Calculated properties

Y6GaAs2Se3 (space group C2/m), neutral Ga-on-Se antisite (site 1 of 2), 36-atom cell, from the pure elements / r2SCAN / E_f 3.33 eV
Cd2SnGeAs4 (space group I-4, tetragonal), (100) surface plane, 15.1 Å film / rev-vdW-DF2 / ionisation energy 4.66 eV
Na2LiPSe4 (space group I-4, tetragonal), (100) surface plane, 10.7 Å film / HISS / calculated band gap E_g 3.00 eV
Cu2CdSiS4 (space group I-42m, tetragonal), (100) surface plane, 5.4 Å film / r²SCAN+SOC / ionisation energy 5.74 eV